Simulation summary

Compound & Symmetry & System & Method & Remark & Result \\
\hline
SiH₂Cl₂* → SiH₂Cl* + Cl* on Si-terminated C54-TiSi₂(111) with preadsorbed CH₃CH(CH₃)O at 4.4 nm⁻² & - & lateral cell area: 1.36 nm² & rev-vdW-DF2 & this method missed its lab check on clean surfaces' barriers; the surface itself rearranges; the layer rearranges into a higher form than its reference, and a lower one may exist; the layer has a lower arrangement that the search missed; counts from the reactant's rearranged layer; the top may be too high, as its layer is in a higher form than the reactant's; the search may have missed a lower arrangement of the layer; getting through the layer probably has a higher barrier & E_a of the reverse step, with the products adsorbed apart as the reference 0.71 eV \\
monoclinic ZrO₂ & P2₁/c & Cl-F pair (Cl(O)–F(O)), charge +1, spin 1/2, on the O site with 3 Zr at a mean 2.09 Å and the O site with 3 Zr at a mean 2.09 Å, about C1 symmetry, nucleus: O with 4 Zr at 2.14 to 2.27 Å, 2.17 Å from the atom with the most spin & r2SCAN on HSE06 geometries & - & C_Q(¹⁷O) -0.78 MHz; spin density integrated over the atom's Voronoi cell 0.033 electrons \\
monoclinic HfO₂ & - & Nb-vacancy pair (Nb(Hf)–V(O)), charge -1, spin 1, on the O site with 4 Hf at a mean 2.20 Å, about C1 symmetry, nucleus: Hf with 6 O at 2.07 to 2.20 Å, 3.27 Å from the atom with the most spin & r2SCAN on HSE06 geometries & hardly checked against measurements for such a metal; the isotropic part lacks core polarization & isotropic hyperfine coupling constant of ¹⁷⁷Hf -11.3 MHz; ¹⁷⁷Hf dipolar HFC A_dip (A∥ = A_iso + 2A_dip) 1.26 MHz \\
Ge4SeS3 & P-1 & interstitial Au, an ordered alloy & HSE06 & - & closest gold–sulfur distance, charge state +1 2.33 Å; closest gold–germanium distance, charge state -1 2.40 Å \\
gas-phase silylation Rh(Me-amd)(CO)2 + Si2H6 → Rh(SiH3)(CO)2 + SiH3N(C(CH3)(NCH3))(CH3) & - & Me-amd: N,N'-dimethylacetamidinate & ωB97X-D3(BJ) & - & entropy of the singlet transition state for step 1 of 2 relative to the separated reactants at 298 K and 1 bar -174.9 J/(mol K); ΔE_ZPE (separated reactants → transition state of singlet step 1 of 2) 5.8 kJ mol⁻¹ \\
Pd2Si & P-62m & dissolved Pt, rich limits set by the pure elements or spontaneous vacancies, ignoring other compounds & PBEsol on r2SCAN geometries & the same calculation in r2SCAN missed its lab check & equilibrium activation energy for diffusion by the Pd vacancy mechanism, relative to its most stable site (Pd-rich limit) 2.92 eV; equilibrium E_a for Pd-vacancy-assisted diffusion from the ground-state site, Si-rich 1.77 eV \\
TS1 (aqueous Si–O cleavage by HF₂⁻, Si(OH)₂F-OSi(OH)₃ cluster model of SiO₂) & - & 1 further explicit water, etchant at 1 mol/L, associative path; at this point: Si-F forms & B3LYP-D4/C-PCM & - & internuclear distance of the scissile Si–O bond to the leaving group 1.625 Å; imaginary frequency magnitude 178 1/cm; silicon–fluorine separation along the forming bond 2.204 Å; forming bond–leaving group bond angle 85 degrees \\
thermal ALD of Co on Co(0001) from Co(iPr-amd)2, then Zn(C₂H₅)₂ & - & doses: 10 Pa for 2 s then 100 Pa for 10 s, with 5 s purges, iPr-amd: N,N'-diisopropylacetamidinate & a mean-field microkinetic model on optB88-vdW//rev-vdW-DF2 (worse than guessing on published processes) & this model missed its lab check; the precursor already loosens a ligand as it lands; the model has no sink for the precursor's carbon, so any that stays limits growth; saturation is unsure, as dense layers rebuild the surface; no growth of Co, with solid C favoured; that may be false, as this functional puts deposition too far uphill & net growth per cycle (GPC) of Co at 200 °C 0.00 atoms/nm²; net growth per cycle (GPC) of Co at 300 °C 0.00 atoms/nm²; net growth per cycle (GPC) of Co at 400 °C 0.00 atoms/nm² \\
single Ge adatom on Si(100)-(2×1):Cl (1 Cl per Si dimer atom) & - & - & r2SCAN+rVV10 & a lower site may have been missed; may depend on the cell and k-mesh & shortest distance to an Cl atom at the transition state of the lowest-barrier hop 2.48 Å; transition-state height above the clean surface's topmost atom, for the lowest-barrier hop 1.30 Å; net atomic charge from Bader analysis at the saddle of the easiest hop 0.63 e; unsigned Hirshfeld spin moment of the adatom in the transition state for the easiest hop 0.84 μ_B \\
wurtzite GaN & P6₃mc & Fe-Be pair (Fe(Ga)–Beᵢ), charge state +2, Cs symmetry & r2SCAN & - & average Be–N bond length over 3 bonds to the defect Be 1.673 Å; total spin magnetic moment 5 μ_B \\
first transition state in the aqueous acid hydrolysis of the Ge-O bond of Ge(OH)-OGeOH (a cluster model of GeO) with H₃O⁺ & - & 3 further explicit waters, etchant at 1 mol/L, associative path; at this point: Ge-O forms & ωB97M-V/SMD//B3LYP-D4 & - & Wiberg bond index of the Ge–O bond to the leaving group 0.84; net atomic charge of the germanium centre from intrinsic atomic orbitals 0.96 e; charge of the departing O atom in the intrinsic atomic orbital basis -0.88 e; Wiberg index for the partially formed Ge-O bond 0.04 \\
the reaction C2H4* → CH2CH* + H* on Al-terminated D023-ZrAl3(110) & - & - & harmonic transition-state theory on optB88-vdW//rev-vdW-DF2 & the same calculation in rev-vdW-DF2 missed its lab check on barriers & log10 of the rate constant of the forward reaction in s⁻¹ at 200 °C 0.5; log10 of the rate constant of the forward reaction in s⁻¹ at 300 °C 2.7; log10 of the rate constant of the forward reaction in s⁻¹ at 400 °C 4.2; log10 k_b (s⁻¹ per site, unit coverages) at 300 °C 4.3; log10 of the reactive sticking coefficient at 300 °C -4.8 \\
diamond (C) & - & Al-H pair (Al(C)–Hᵢ), N↑ − N↓ equivalent to 1 μB at q = -1 and 0 μB at q = -2 & r2SCAN & the pair isn't bound at some charges; this method missed its lab check & (−1/−2) defect level above the top of the valence band 4.31 eV; (−1/−2) defect level below the bottom of the conduction band 0.04 eV \\
initially clean Al(110) surface with Br at a coverage of 2.2 × 10¹⁴ cm⁻² & - & recoil ejection of Br from the surface, kick along the outward normal to the Br atom, which has 1 Br-Al bond to the surface and is outermost, 0.90 nm² cell at 0 K, one trajectory after a recoil of 3.346 eV, the departing fragment being the kicked atoms with any ligands that hung on them, less any that have broken away & r2SCAN molecular dynamics & - & perpendicular kinetic energy of the ejecting fragment, t = 290.59 fs 0.09 eV \\
clean (110)-oriented molybdenum surface & - & one impact of a neutral 75 eV Ar atom, normally incident on a substrate at 0 K, aimed 0.1 Å off the outermost molybdenum atom, along a line 0.10 Å from top-layer molybdenum and 1.47 Å from molybdenum 2.1 Å beneath the top, depths from the outermost substrate atom, negative on the vacuum side & r2SCAN molecular dynamics & one trajectory, not a mean & ΔE_pot at 0.7 fs -0.03 eV; ΔE_pot at 4.1 fs -0.03 eV; ΔE_pot at 7.5 fs 0.09 eV; ΔE_pot at 10.9 fs 1.21 eV; ΔE_pot at 14.5 fs 14.31 eV; ΔE_pot at 17.8 fs 54.20 eV \\
zinc blende AlN with In on 16.7% of the cation sites and Y on 16.7% of the cation sites & - & stress-free, one quasi-random Al32In8Y8N48 cell & r2SCAN+rVV10 & - & effective coordination number of Al 4.0; d_mean(Al), bond length 1.914 Å; effective coordination number of Y 4.0; d_mean(Y), bond length 2.214 Å; effective coordination number of In 4.0; d_mean(In), bond length 2.147 Å \\
single Ca atom on free-standing monolayer 1H-WSe₂ with a V_WSe6 vacancy complex (one W and its six Se neighbours missing) & - & - & RPBE on r2SCAN+rVV10 geometries & not checked against measurements; the empty opening is metastable; leaving the opening costs more & E_b for penetration through the sheet, from the landing site 0.06 eV \\
the aqueous conversion of [Ce(C3H2O4)2(H2O)4]⁻ (square antiprismatic, doublet, ligand bound by 4 carboxyl O) to [Ce(C3H2O4)2(H2O)3]⁻ (pentagonal bipyramidal, doublet, ligand bound by 4 carboxyl O) & - & balanced by liquid water; ligand, in any protonation state: malonate & ωB97M-V/SMD//B3LYP-D4 with no outer waters & not checked against measurements & standard Gibbs free energy change at 25 °C 4.6 kJ mol⁻¹ \\
product complex for the gas-phase ligand-exchange reaction AlF₃ + Ga(CH₃)₃ → Al(CH₃)F₂ + Ga(CH₃)₂F & - & spin-zero state & PBE0-D3(BJ)//ωB97X-D3(BJ) & not checked against measurements & enthalpy relative to the separated reactants at 298 K -158.4 kJ mol⁻¹ \\
the fourth transition state in the aqueous cleavage of the Ge-N bond of GeF3-NHGe(OH)3 (a cluster model of the oxidised surface of a nitride of Ge) by water & - & 3 further explicit waters, in pure water, associative path; at this point: Ge-O forms & B3LYP-D4/C-PCM & - & internuclear distance of the scissile Ge–N bond to the leaving group 2.022 Å; imaginary frequency magnitude 64 1/cm; germanium–oxygen separation along the forming bond 3.235 Å; forming bond–leaving group bond angle 93 degrees \\
the reaction W((CH3)3CN)2(N(CH3)2)2(g) + 6 H2O2(g) → W(s) + 12 CO(g) + 21 H2(g) + 2 N2(g) & - & - & r2SCAN+rVV10//rev-vdW-DF2 & this method missed its lab check, putting depositions too far uphill & reaction energy (electronic) 7.44 eV; ΔG at 200 °C with each gas at 1 bar -15.37 eV; ΔG at 300 °C with each gas at 1 bar -19.09 eV; ΔG at 400 °C with each gas at 1 bar -22.84 eV \\
a-InGaZnO (In:Ga:Zn = 3:1:1) & - & In atom (bonded to 6 O; 3.25 Å from the defect) at an O vacancy with one H 2.8 Å away (charge -1; as H on metal; the missing O was bonded to 3 In; the metals nearest to the vacant site are In at 1.6 Å, In at 1.8 Å, In at 2.3 Å, In at 3.2 Å and Ga at 3.6 Å) & HSE06 on r2SCAN geometries & such values missed their lab check, which had only other elements; a learned potential made the glass; it may ionize in a larger cell; metals trap two of the electrons, and in HSE06 such forms are almost never as stable as charge +1 & indium-115 quadrupolar coupling C_Q 195 MHz \\
wurtzite AlN & P6₃mc & Be-vacancy pair (Be(Al)–V(N)), charge +1, spin 1/2, about Cs symmetry, nucleus: Be with 3 N at 1.70 Å, part of the defect, 3.61 Å from the atom with the most spin & DD-PBE0 on HSE06 geometries & - & isotropic hyperfine coupling constant for ⁹Be 0.53 MHz; axial component b of the beryllium-9 hyperfine tensor (A∥ = A_iso + 2b) -0.45 MHz; e²qQ/h (⁹Be) 2.11 MHz; spin density integrated over the atom's Voronoi cell 0.053 electrons \\
NaCl-type CaO with 4 Zn substituted for Ca per 16 formula units & - & SG Cm, 1 SQS, stress = 0, pseudocubic a ≤ b ≤ c & LDA & the same calculation in PBEsol on the r2SCAN+rVV10 structure missed its lab check; functionals give different space groups & ε_∞ along a 4.21; relative permittivity at optical frequencies for E ∥ b 4.21; ε_∞ along c 4.19 \\